Computed values

When trigonal Co2 Cu1 Ni3 (0001) [P-3m1, No. 164] (thickness t = 6.1 Å) is calculated with PBEsol, the density of states within about 0.2 eV of the Fermi energy is 1.383 states/eV per atom and the maximum site-projected spin moment is 1.777 Bohr magnetons.

When the (101) surface of Au8Al [I4/mmm] (10.8 Å film) is calculated with PBEsol, the density of states within about 0.2 eV of the Fermi energy is 0.352 states/eV per atom.

We ran r2SCAN on trigonal Cu2 P2 U1 (11-20) [P-3m1, No. 164] (thickness t = 3.8 Å) and found that its density of states within about 0.2 eV of the Fermi energy is 0.505 states/eV per atom, its spin polarization near EF is 44.54 % and its maximum site-projected spin moment is 2.167 Bohr magnetons.

When orthorhombic molybdenum boron carbide (001) [Cmcm, No. 63] (thickness t = 9.1 Å) is calculated with PBEsol, the density of states within about 0.2 eV of the Fermi energy is 0.518 states/eV per atom.

We ran r2SCAN+D3(BJ)-ATM on tetragonal Ca1 Pd2 Zn2 [I4/mmm, No. 139] and found that its density of states within about 0.2 eV of the Fermi energy is 0.318 states/eV per atom.

When tetragonal Ca5 Mg1 (110) [P4/mmm, No. 123] (thickness t = 5.6 Å) is calculated with LDA (remark: doubtful), the density of states within about 0.2 eV of the Fermi energy is 1.134 states/eV per atom.

When the (101) surface of Ti2RuNi2Al5 [P4/mmm] (5.7 Å film) is calculated with r2SCAN, the density of states within about 0.2 eV of the Fermi energy is 0.659 states/eV per atom.

We ran r2SCAN on the (001) surface of Ba3Cu2Si4 [C2/m] (8.7 Å film) and found that its density of states within about 0.2 eV of the Fermi energy is 0.699 states/eV per atom.

When tetragonal Mg1 Zr1 (101) [P4/nmm, No. 129] (thickness t = 8.7 Å) is calculated with r2SCAN, the density of states within about 0.2 eV of the Fermi energy is 0.957 states/eV per atom.

We ran HSE06 on tetragonal In1 Pt1 Y2 (110) [P4/mmm, No. 123] (thickness t = 10.0 Å) and found that its density of states within about 0.2 eV of the Fermi energy is 0.448 states/eV per atom.

When the (0001) surface of Pt2NiCu9 [P-3m1] (12.5 Å film) is calculated with r2SCAN, the density of states within about 0.2 eV of the Fermi energy is 0.417 states/eV per atom.

When Fe3Al2 [Fdd2] is calculated with HISS, the density of states within about 0.2 eV of the Fermi energy is 0.183 states/eV per atom, the spin polarization near EF is -47.41 % and the maximum site-projected spin moment is 2.773 Bohr magnetons.

When tetragonal Ir4 Sc3 Ti1 (110) [P4/mmm, No. 123] (thickness t = 10.9 Å) is calculated with r2SCAN+SOC, the density of states within about 0.2 eV of the Fermi energy is 0.633 states/eV per atom.

When monoclinic Ag5 Se6 Sn1 (010) [C2/m, No. 12] (thickness t = 5.8 Å) is calculated with PBEsol, the density of states within about 0.2 eV of the Fermi energy is 0.550 states/eV per atom.

We ran r2SCAN+rVV10 on tetragonal Fe2 Ni2 Pd1 Pt1 [P4/mmm, No. 123] and found that its density of states within about 0.2 eV of the Fermi energy is 0.920 states/eV per atom, its spin polarization near EF is -65.05 % and its maximum site-projected spin moment is 3.167 Bohr magnetons.

When monoclinic Ag1 Au4 (110) [C2/m, No. 12] (thickness t = 6.9 Å) is calculated with r2SCAN+SOC, the density of states within about 0.2 eV of the Fermi energy is 0.270 states/eV per atom.

When tetragonal Cr4 Ni5 Rh4 (110) [I4/m, No. 87] (thickness t = 6.5 Å) is calculated with r2SCAN, the density of states within about 0.2 eV of the Fermi energy is 0.986 states/eV per atom, the spin polarization near EF is 58.94 % and the maximum site-projected spin moment is 3.174 Bohr magnetons.

We ran HISS on hexagonal Ge1 Hf1 Pt1 (10-10) [P-62m, No. 189] (thickness t = 17.4 Å) and found that its density of states within about 0.2 eV of the Fermi energy is 0.310 states/eV per atom.

We ran optPBE-vdW on rhombohedral Co3 Rh2 [R-3m, No. 166] and found that its density of states within about 0.2 eV of the Fermi energy is 1.411 states/eV per atom, its spin polarization near EF is -24.98 % and its maximum site-projected spin moment is 1.803 Bohr magnetons.

When tetragonal Sn1 Ta2 (110) [I4/mmm, No. 139] (thickness t = 10.0 Å) is calculated with r2SCAN, the density of states within about 0.2 eV of the Fermi energy is 1.075 states/eV per atom.

We ran PBEsol on tetragonal Ga1 Ni7 P2 (100) [I4/mmm, No. 139] (thickness t = 7.2 Å) and found that its density of states within about 0.2 eV of the Fermi energy is 0.644 states/eV per atom.

When the (001) surface of Cr2Rh3Pt4 [C2/m] (15.3 Å film) is calculated with r2SCAN+rVV10 (remark: not the ground state; doubtful), the density of states within about 0.2 eV of the Fermi energy is 1.101 states/eV per atom, the spin polarization near EF is 35.02 % and the maximum site-projected spin moment is 3.210 Bohr magnetons.

When tetragonal B1 Bi2 Sc4 (001) [I4/mmm, No. 139] (thickness t = 15.0 Å) is calculated with r2SCAN, the density of states within about 0.2 eV of the Fermi energy is 0.721 states/eV per atom.

When a thin film exposing the (100) face of Sb5 Sc1 Y4 (~14 Å thick ({310} of the parent cubic lattice)) is calculated with HSE06, the density of states within about 0.2 eV of the Fermi energy is 0.095 states/eV per atom.

We ran MS0 on the (100) surface of In3Ga2Sn2 [C2/m] (10.2 Å film) and found that its density of states within about 0.2 eV of the Fermi energy is 0.484 states/eV per atom.

When a 2D slab of rhombohedral cobalt monoselenide [R-3m, No. 166] (2L) is calculated with rMS-RPBEl, the density of states within about 0.2 eV of the Fermi energy is 0.861 states/eV per atom.

When tetragonal Mo1 Ru1 V1 (100) [P4/nmm, No. 129] (thickness t = 6.0 Å) is calculated with HSE06, the density of states within about 0.2 eV of the Fermi energy is 0.620 states/eV per atom.

We ran LDA on orthorhombic Cr1 W1 (001) [Imma, No. 74] (thickness t = 12.8 Å) and found that its density of states within about 0.2 eV of the Fermi energy is 0.860 states/eV per atom.

When RuRh2Pt [I-4m2] is calculated with vdW-DF-cx, the density of states within about 0.2 eV of the Fermi energy is 1.218 states/eV per atom and the mean Fermi velocity ⟨vF⟩ is 4.388 10⁵ m/s.

When the (110) surface of MgFeIr2 [Fm-3m] (4.3 Å film) is calculated with PBEsol+SOC, the density of states within about 0.2 eV of the Fermi energy is 1.059 states/eV per atom, the maximum site-projected spin moment is 2.342 Bohr magnetons and the max. abs. orbital moment on a single atom is 0.130 Bohr magnetons.

When monoclinic Al2 La2 Pd1 [C2/m, No. 12] is calculated with r2SCAN, the density of states within about 0.2 eV of the Fermi energy is 0.744 states/eV per atom.

We ran r2SCAN on tetragonal Fe1 Hf4 (100) [I4/m, No. 87] (thickness t = 3.8 Å) and found that its density of states within about 0.2 eV of the Fermi energy is 0.787 states/eV per atom, its spin polarization near EF is -31.52 % and its maximum site-projected spin moment is 2.788 Bohr magnetons.